Calculated properties

compound	case	theory	remark	result
aluminum on hafnium's site in a stack of monoclinic HfO$_{2}$(001) sandwiched between TaN(001) electrodes	3.2 Å from the electrode's outer plane at interface 1, in the monoclinic HfO2, at a site bonded to 1 N + 6 O, 7.5×10¹³ per cm²	r²SCAN	one site in one model; the defect moves or rebonds away from this site; includes another atom's leaving its site; not checked against measurements	formation energy at the electrode's Fermi level (against fcc Al and hcp Hf) 1.84 eV
bare Ru(0001)	reaction SiMe3(OMe) → C4H11OSi* + H* (by C-H scission; SiMe3(OMe) = methoxytrimethylsilane), 1.01 nm² cell	r2SCAN+rVV10	not checked against measurements	reaction energy (from the separated reactants to the adsorbed products, with the surface annealed) -1.85 eV
amorphous SiO$_{2}$ with 4.1×10¹⁴ OH/cm²	(benzene)(1,3-cyclohexadiene)ruthenium adsorbed on a full inhibitor layer of acetic acid (bound by AcOH + OH* → C2H3O2* + H2O; 3.4 per nm²), 1.45 nm² cell	HSE06-D3(BJ)//r2SCAN+rVV10	not checked against measurements; one patch of a glass that a learned potential made; the slab has a lower form	molecular adsorption energy (negative if bound) -0.79 eV
gaseous WCl2(NH2)	name: amidodichlorotungsten	ωB97M-V//ωB97X-D3(BJ)	a ground state's spin is unsure	W 5d share of the extra electron's orbital in the relaxed anion 58 %; W 6s share of the extra electron's orbital in the relaxed anion 35 %; share of the extra electron's orbital in the relaxed anion that lies outside the free atoms' occupied shells 5 %; root-mean-square radius of the extra electron's orbital in the relaxed anion 2.0 Å
beta-SiC	carbon-site nickel (Ni$_{C}$), charge +2, Ni relaxed off the site, like an interstitial beside a vacancy, no free-carrier scattering	r2SCAN + T-matrix and Boltzmann transport	this method missed its lab check on dopants that give free carriers; the defect's scattering is probably a little low; may not be converged in the phonon mesh; rough, as it's largely extrapolated to long waves	lattice thermal conductivity at 300 K (1e21 defects/cm³) 64.8 W/(m K)
gaseous tetramethoxohafnium (Hf(OMe)4)	Hf atom (bonded to 4 O), isolated molecule	r2SCAN ΔSCF on r2SCAN+rVV10 geometries	its lab check passed, but lacked some of these elements; its calibration, in a metal, may not carry over; less sure for a transition metal in a compound	core-level Hf 4f7/2 binding energy (from the vacuum level, calibrated to one measured line) 21.53 eV
amorphous InGaZnO4 of low density (4.75 g/cm³)	O atom (of a hydroxyl; neighbours Ga at 1.88 Å (which has 3 O), In at 2.21 Å (6 O); H at 0.964 Å; 0.96 Å from the defect) at an O vacancy holding two H (charge +2; as one H on metal and a hydroxyl; the missing O was bonded to 1 In, 1 Ga and 1 Zn; nearest metals Ga at 1.8 Å, In at 2.1 Å, Zn at 2.6 Å, Ga at 3.1 Å and Zn at 3.8 Å)	HSE06 on r2SCAN geometries	such values missed their lab check; a learned potential made the glass; the sign means little, as η is near 1	quadrupole coupling C_Q of ¹⁷O 7.60 MHz; field-gradient asymmetry η 0.88
amorphous InZnO_x (In/Zn = 5/1)	O atom (bonded to 2 In and 1 Zn; to 3 In and 1 Zn without the defect; 3.23 Å from the defect) at interstitial H (charge +1; as a hydroxyl; nearest metals Zn at 2.2 Å, In at 2.5 Å, In at 2.5 Å, Zn at 2.7 Å and In at 2.8 Å)	r²SCAN	not checked against measurements; a learned potential made the glass; without the cell's charged background, about 0.2 eV higher per unit of positive charge; with the core hole its sign may differ	initial-state O 1s binding-energy shift (relative to its element's mean in the defect-free film) -0.24 eV; initial-state O 1s binding-energy shift (relative to the same atom without the defect) -0.42 eV
monoclinic ZrO$_{2}$	complex formed by an oxygen self-interstitial and an oxygen self-interstitial (O$_{i}$–O$_{i}$), charge +1, spin 1/2, about C1 symmetry	PBEsol on HSE06 geometries	-	net spin on all the O atoms 1.01 electrons; net spin on all the Zr atoms -0.01 electrons
(11$\bar{2}$4)[1$\bar{1}$00] symmetric tilt grain boundary in hcp Os	-	GGA-PBEsol	not checked against measurements	work of separation 6.20 J/m²
gas-phase dissociation YMe2(OH)⁺ → YMe2⁺ + OH	-	ωB97M-V//ωB97X-D3(BJ)	not checked against measurements	dissociation energy at 0 K 3.42 eV
gas-phase dissociative electron attachment e⁻ + Co(CO)(NO)(CNMe) → Co(NO)(CNMe)⁻ + CO	CNMe: methyl isocyanide	r2SCAN-D4//ωB97X-D3(BJ)	not checked against measurements	thermochemical threshold energy at 0 K 0.83 eV